{"compound": "Mn4Ti4N", "space_group": "P4/mmm", "method": "r²SCAN+DMFT at 600 K with a fixed double counting, paramagnetic", "paramagnet's gap by DMFT [eV]": 0.0, "largest instantaneous local moment along one axis by DMFT [μB]": 2.13, "paramagnet's largest lasting local moment along one axis by DMFT [μB]": 0.61}
{"compound": "Fe6TaZr2", "space_group": "P-3m1", "system": "double counting: fixed, bands: r2scan, kelvin: 600", "method": "r²SCAN+DMFT at 600 K with a fixed double counting, paramagnetic", "paramagnet's gap by DMFT [eV]": 0.0, "paramagnet's largest lasting local moment along one axis by DMFT [μB]": 0.80, "largest instantaneous local moment along one axis by DMFT [μB]": 1.98}